Computed values

Hf4TeS3H4Br4 (space group R3m); HSE06+D3; ρ: 6.954 g/cm³; mean nearest-neighbour distance: 2.344 angstrom; unit-cell parameter a: 7.050 angstrom; length of lattice vector c: 20.99 angstrom; average bond length from S to its 6 closest atoms: 2.583 angstrom; average bond length from Te to its 6 closest atoms: 2.855 angstrom
In2AlN3 (space group P63mc), neutral Al-on-In antisite (site 1 of 2), 48-atom cell, from the pure elements; HSE (remark: doubtful: it includes the strain energy of another functional's geometry); defect formation enthalpy ΔH$_f$: -3.06 eV
lead ruthenium oxide PbRuO$_3$ (space group No. 11); GGA-PBEsol (remark: doubtful: it includes the strain energy of another functional's geometry); formation energy per atom: -0.97 eV/atom
hexagonal chromium disilicide, Ag at the Si position, on 1 of 18 sublattice sites; HSE; theoretical largest gap near E$_F$: 0.742 eV; vs measured: undoped CrSi2 (P6222): band gap = 0.36 eV (single crystal, indirect, optical)
Ti5CuNi2 (space group I4/mmm); HSE; bulk modulus: 141 GPa
Cu$_6$S$_4$SeTe$_3$V$_2$ (space group No. 8); HSE (remark: doubtful: it includes the strain energy of another functional's geometry); energy of mixing ΔE$_{mix}$ (reference states: Cu$_3$VS$_2$Te$_2$ and Cu$_3$VS$_2$Se$_2$, both in space group Cmm2): 0.378 meV atom⁻¹
Zr-Nb-Au compound Zr$_5$NbAu$_2$ (space group No. 115); optB88-vdW (remark: doubtful: it includes the strain energy of another functional's geometry); formation energy per atom: -0.32 eV/atom
zirconium vanadium telluride Zr$_3$VTe$_8$ (space group No. 166), As at the Te position (next to 1 V and 2 Zr), on 1 of 16 sublattice sites; PBEsol+DMFT; largest long-lived d-shell local moment in the paramagnetic state: 2.081 μ_B; largest instantaneous d-shell magnetic moment: 2.578 μ_B
magnesium aluminum gallium oxide Mg$_2$Al$_3$GaO$_8$ (space group No. 8), neutral vacancy on the O sublattice (site 6 of 6), simulation box of 56 atoms; GW (G0W0 from PBEsol); theoretical largest gap near E$_F$: 4.350 eV; theoretical HOMO-LUMO gap: 4.350 eV
trigonal Na3InCl6 (space group P-31c), (0001) surface, 6.2 Å film; mTASK; valence band maximum below the vacuum level: 7.33 eV
Ga$_3$InSe$_2$Te$_2$ (space group No. 1); rev-vdW-DF2; volume per atom: 29.2 Å³/atom
La-Y-Au compound LaY$_4$Au$_5$, (110) film, with a thickness of about 10 Å; MS0; electron work function: 3.19 eV